Simulation summary

At the RPBE ΔSCF on r2SCAN+rVV10 geometries level, an N atom (in C8H24N4Ta; bonded to 2 C and Ta; accepting an H bond from N; one of 4 alike) of the adsorbed product of the step N-H* + Ta(NMe2)5 → N-Ta(NMe2)4* + HNMe2 on fully NH-covered TiN(111), with NH on the N sites that continue the bulk lattice (adsorption density 1.08 nm⁻²) (remark: not checked against measurements; an idealized termination; the product may have lower forms; the hole is probably overscreened in this small cell) shows a core-level N 1s binding-energy shift (relative to N bonded to 2 C and Ta in gaseous Ta(NMe2)5, a mean over 5 such atoms, after adding the adsorbate-free surface's work function) of -2.14 eV.
At the HSE06 ΔSCF on r2SCAN geometries level, a pair made of a Mg atom occupying a Ga lattice site and an interstitial Li atom in alpha-GaN (charge 0, atom: N with 1 Li at 1.94 Å, 3 Ga at 1.94 to 1.95 Å and 1 Mg at 2.11 Å, 1.9 Å from the defect) (remark: such values missed their lab check) shows a N 1s XPS chemical shift relative to the defect-free host of -0.33 eV.
According to PBEsol ΔSCF on r2SCAN+rVV10 geometries, an N atom (bonded to C and Ta) of intact adsorbed Ta(NtBu)(NEt2)3 on clean Si(100)-p(2×2) with buckled dimers (adsorption density 0.42 nm⁻²) (remark: not checked against measurements; at best metastable, as a reacted form is lower) has a core-level N 1s binding-energy shift (relative to N bonded to C and Ta in gaseous Ta(NtBu)(NEt2)3) of 0.70 eV.
According to HSE06 ΔSCF on r2SCAN+rVV10 geometries, an N atom (in C10H24N3O3W; bonded to C and W; one of 2 alike) of the adsorbed product of the step O-W(NtBu)2(NMe2)* + O3 → O-W(NtBu)2(NMeCH2-OOOH)* (earlier: W(NtBu)2(NMe2)2 binds at O-H and loses NMe2 as HNMe2) on α-cristobalite SiO2(101) with 4.9 Q³ silanols/nm² (adsorption density 0.61 nm⁻²) (remark: not checked against measurements; the product may have lower forms) has a core-level N 1s binding-energy shift (relative to N bonded to C and W in gaseous W(NtBu)2(NMe2)2) of 0.85 eV.
According to r2SCAN ΔSCF on r2SCAN+rVV10 geometries, an N atom (bonded to 2 H and N, and to Si of the surface; donating 2 H bonds to N) of intact adsorbed N2H4 on adsorbate-free β-Si3N4(0001) (adsorption density 0.67 nm⁻²) (remark: not checked against measurements; the surface is metastable, as it has a lower form) has a N 1s XPS chemical shift referenced to the N atom bonded to N and 2 H in the free N2H4 molecule of 0.88 eV, a N 1s BE shift due to initial-state effects (ref. N bound to 2 H and N in N2H4 vapour) of 3.07 eV and a final-state contribution to the N 1s core-level shift relative to N bonded to 2 H and N in gas-phase N2H4 of -2.19 eV.
According to PBEsol ΔSCF on r2SCAN+rVV10 geometries, an N atom (in C6H18HfN3; bonded to 2 C and Hf) of the adsorbed product of the step Hf(NMe2)3* → Hf(NMe2)2* + NMe2* (earlier: Hf(NMe2)4 dissociates at its bond to NMe2) on clean Ge(100)-p(2×2) with buckled dimers (adsorption density 0.78 nm⁻²) (remark: not checked against measurements; the product may have lower forms; less sure, as electrons probably drifted into a level that the hole pulls down) has a N 1s XPS chemical shift vs. N bonded to 2 C and one Hf in gaseous tetrakis(dimethylamido)hafnium of 0.42 eV.
According to HSE06 ΔSCF on r2SCAN geometries, a pair made of a Ti atom occupying an Al lattice site and a Zn atom occupying an Al lattice site in w-AlN (charge 0, atom: N with 1 Ti at 1.87 Å, 2 Al at 1.88 Å and 1 Zn at 2.07 Å, 1.9 Å from the defect) (remark: such values missed their lab check) has a N 1s XPS chemical shift relative to the defect-free host of -0.01 eV.
According to PBEsol ΔSCF on r2SCAN+rVV10 geometries, an N atom (bonded to 3 C, and to Zn of the surface) of intact adsorbed (3-dimethylaminopropyl)dimethylindium on amorphous InGaZnO4 bearing 6.9 OH groups per square nanometer (adsorption density 0.86 nm⁻²) (remark: not checked against measurements; one small patch, and a learned potential made the glass; the surface is metastable, as it has a lower form; partly dissociated, with a bond stretched by over 18%; a bond of the surface opens) has a core-level N 1s binding-energy shift (relative to N bonded to 3 C and In in gaseous InMe2(dmp)) of -0.71 eV.
At the HSE06 ΔSCF level, an N atom (bonded to 1 N at 1.26 Å and 2 Ga at 2.01 to 2.11 Å; 1.6 Å from the defect's centre; 4.6 Å into the GaN from the interface at the Ga face (0001) of GaN) at a Ga vacancy (charge +3; 6.1 Å into the GaN from the interface at the Ga face (0001) of GaN) in a stack of Al2O3/GaN(0001) stack (remark: atoms' shifts narrowly missed their lab check; one small model of the interface; the glass has partly ordered; atoms move off their sites) shows a N 1s binding energy shift referenced to the average in the interior of defect-free GaN of 2.85 eV.
At the r2SCAN ΔSCF on HSE06 geometries level, an N atom (bonded to 1 B at 1.50 Å and 2 Si at 1.75 to 1.78 Å; bonded to the added B; 5.2 Å into the amorphous Si3N4 from the interface) at a Si dangling bond (backed by three N) with B in place of the Si (charge 0; 6.6 Å into the amorphous Si3N4 from the interface) in a stack of SiO2-on-Si3N4 structure (remark: atoms' shifts narrowly missed their lab check; one small model of the interface) shows a ΔBE (N 1s, same atom, with defect minus without) of 0.03 eV.
At the r2SCAN ΔSCF on r2SCAN+rVV10 geometries level, an N atom (in C9H17N2Zr; bonded to 2 C and Zr; N-C 1.45 Å, N-Zr 2.10 Å) of the adsorbed product of the step O-H* + ZrCp(NMe2)3 → O-Zr(C5H5)(NMe2)2* + HNMe2 on hydroxylated (-111) facet of m-HfO2 bearing 2.3 terminal and 2.3 bridging OH groups plus 2.3 adsorbed H2O per nm² (adsorption density 0.76 nm⁻²) (remark: not checked against measurements; the product may have lower forms) shows a core-electron binding-energy shift, N 1s, relative to N bonded to 2 C and Zr in ZrCp(NMe2)3 gas, averaged over 3 such sites of -0.81 eV, an initial-state part of the N 1s shift (relative to N bonded to 2 C and Zr in gaseous ZrCp(NMe2)3, a mean over 3 such atoms) of 0.01 eV and a final-state (screening) part of the N 1s shift (relative to N bonded to 2 C and Zr in gaseous ZrCp(NMe2)3, a mean over 3 such atoms) of -0.82 eV.
According to PBEsol ΔSCF on r2SCAN+rVV10 geometries, an N atom (bonded to N and C) of intact adsorbed benzotriazole on bare TiO2 anatase (101) surface (adsorption density 0.86 nm⁻²) (remark: not checked against measurements) has a core-level N 1s binding-energy shift (relative to N bonded to N and C in gaseous benzotriazole) of -0.26 eV.
According to r2SCAN ΔSCF on r2SCAN+rVV10 geometries, an N atom (in C11H24N3Zr, which has no bond to the surface; bonded to H, 2 C and Zr) of reacted ZrCp(NMe2)3 (turned into C11H24N3Zr (with H from the slab, with no bond to the surface)) on 1 ML H(fcc)/Ru(0001) (adsorption density 0.99 nm⁻²) (remark: not checked against measurements; other products may be lower; the hole is probably overscreened in this small cell; a charge-transfer final state, so the main line may lie higher) has a core-level N 1s binding-energy shift (relative to N bonded to 2 C and Zr in gaseous ZrCp(NMe2)3, a mean over 3 such atoms, after adding the adsorbate-free surface's work function) of 2.87 eV and a final-state (screening) part of the N 1s shift (relative to N bonded to 2 C and Zr in gaseous ZrCp(NMe2)3, a mean over 3 such atoms, after adding the adsorbate-free surface's work function) of -1.18 eV.
At the r2SCAN ΔSCF on r2SCAN+rVV10 geometries level, an N atom (in H3N2; bonded to H and N, and to In of the surface) of the adsorbed product of the step N2H4 → NHNH2* + H* (N2H4 dissociates at a bond to H) on pristine InP(110) (adsorption density 0.68 nm⁻²) (remark: not checked against measurements; the product may have lower forms) shows a N 1s XPS chemical shift referenced to the N atom bonded to N and 2 H in the free N2H4 molecule of -3.29 eV, a N 1s BE shift due to initial-state effects (ref. N bound to 2 H and N in N2H4 vapour) of 0.10 eV and a final-state contribution to the N 1s core-level shift relative to N bonded to 2 H and N in gas-phase N2H4 of -3.39 eV.
According to HSE06 ΔSCF, an N atom (bonded to 4 Si at 1.86 to 1.95 Å; 3.2 Å from the defect's centre; 3.8 Å into the amorphous Si3N4 from the interface at the Ga face (0001) of GaN) at an N vacancy (charge +1; 5.3 Å into the amorphous Si3N4 from the interface at the N face (000-1) of GaN) in a stack of GaN/Si3N4 heterostructure formed on the polar surfaces of GaN (remark: atoms' shifts narrowly missed their lab check; one small model of the interface; includes a wider rearrangement of the stack; atoms move off their sites; a bond of the stack has broken) has a ΔBE (N 1s, same atom, with defect minus without) of 1.73 eV.
At the HSE06 ΔSCF on r2SCAN geometries level, a pair made of a N atom occupying a P lattice site and a vacant P site in zincblende GaP in No. 216 (charge -1, atom: N with 4 Ga at 2.02 to 2.08 Å, part of the defect) (remark: such values missed their lab check; one k-point can split like atoms by about 0.3 eV) shows a ΔE_B(N 1s) relative to N_P (q = 0) of -0.53 eV.
According to r2SCAN ΔSCF on HSE06 geometries, an N atom (bonded to 2 Si at 1.66 to 1.69 Å with an angle of 138°; 3.5 Å from the defect's centre; 0.3 Å into the Si from the interface) at an N vacancy (charge -1; 3.2 Å into the amorphous Si2N2O from the interface) in a stack of Si(001)–Si2N2O interface (remark: atoms' shifts narrowly missed their lab check; one small model of the interface; includes this model's interface dipole) has a N 1s binding energy shift relative to the average inside the defect-free amorphous Si2N2O of -2.51 eV.
At the r2SCAN ΔSCF on r2SCAN+rVV10 geometries level, an N atom (bonded to 2 C and Hf) of intact adsorbed HfCp(NMe2)3 on bare NiSi (010) substrate (Pnma axes, b < a, c) (adsorption density 0.44 nm⁻²) (remark: not checked against measurements; the thin slab distorts; the surface is metastable, as it has a lower form) shows a core-level N 1s binding-energy shift (relative to N bonded to 2 C and Hf in gaseous HfCp(NMe2)3, a mean over 3 such atoms, after adding the adsorbate-free surface's work function) of -0.03 eV, an initial-state part of the N 1s shift (relative to N bonded to 2 C and Hf in gaseous HfCp(NMe2)3, a mean over 3 such atoms, after adding the adsorbate-free surface's work function) of 1.91 eV and a final-state (screening) part of the N 1s shift (relative to N bonded to 2 C and Hf in gaseous HfCp(NMe2)3, a mean over 3 such atoms, after adding the adsorbate-free surface's work function) of -1.94 eV.
At the r2SCAN ΔSCF on HSE06 geometries level, an N atom (bonded to 4 Ga at 1.93 to 1.97 Å; 2.3 Å from the defect's centre; 3.8 Å into the Al0.25Ga0.75N from the interface at the metal face (0001) of Al0.25Ga0.75N) at interstitial H (charge -1; 5.1 Å into the Al0.25Ga0.75N from the interface at the metal face (0001) of Al0.25Ga0.75N) in a stack of Al0.25Ga0.75N/Si3N4 heterostructure formed on the polar surfaces of Al0.25Ga0.75N (remark: atoms' shifts narrowly missed their lab check; one small model of the interface) shows a N 1s binding energy shift referenced to the average in the interior of defect-free Al0.25Ga0.75N of -0.54 eV.
At the r2SCAN ΔSCF on r2SCAN+rVV10 geometries level, an N atom (in N2; bonded to N, and to 3 Ta of the surface; one of 2 alike) of reacted N2O (split into N2 (on Ta) and O (on Ta)) on clean Ta(110) (adsorption density 0.81 nm⁻²) (remark: not checked against measurements; other products may be lower) shows a N 1s XPS BE shift (ref. N bonded to N in N2O gas, adsorbate-free surface WF added) of -5.55 eV, an initial-state contribution to the N 1s core-level shift relative to N bonded to N in gas-phase N2O (work function of the adsorbate-free surface added) of -0.42 eV and a final-state term of the N 1s CLS (ref. N bound to N in gas-phase N2O, adsorbate-free surface WF added) of -5.13 eV.
At the PBEsol ΔSCF on r2SCAN geometries level, a pair made of a N atom occupying an O lattice site and a P atom occupying a Si lattice site in ZrSiO4 in No. 141 (charge -2, atom: N with 1 P at 1.57 Å and 2 Zr at 2.12 to 2.16 Å, part of the defect) (remark: such values missed their lab check) shows a ΔE_B(N 1s) relative to N_O (q = -1) of 0.20 eV.
According to LAK ΔSCF on r2SCAN geometries, an N atom (bonded to 5 Ti at 2.04 to 2.11 Å; 2.2 Å from the defect's centre; 4.2 Å into the electrode from the electrode's other outer plane) at a Ti vacancy (4.2 Å into the electrode from the electrode's outer plane) in a stack of monoclinic HfO2(010) between TiN(001) electrodes with 3.7 more O per nm² (remark: atoms' shifts narrowly missed their lab check; one small model of the interface) has a ΔBE (N 1s, same atom, with defect minus without) of -0.61 eV.
According to PBEsol ΔSCF on r2SCAN+rVV10 geometries, an N atom (in C6H18N3Ti; bonded to 2 C and Ti, and to Ti of the surface; one of 2 alike) of reacted TiCp(NMe2)3 (split into C6H18N3Ti (on Si and Ti) and C5H5 (on Ti)) on clean (001) face of TiSi2 in the C54 structure (adsorption density 0.64 nm⁻²) (remark: not checked against measurements; the thin slab distorts; the surface is metastable, as it has a lower form; other products may be lower) has a core-level N 1s binding-energy shift (relative to N bonded to 2 C and Ti in gaseous TiCp(NMe2)3, after adding the adsorbate-free surface's work function) of -0.64 eV.